{"compound": "AcAg2F8Na", "space_group": "I422", "method": "DFT (r2SCAN)", "distance to the convex hull [meV/atom]": 27, "cohesive energy per atom [eV per atom]": 4.11, "ρ [g/cc]": 5.64, "formation energy per atom including spin-orbit coupling [eV per atom]": -2.660}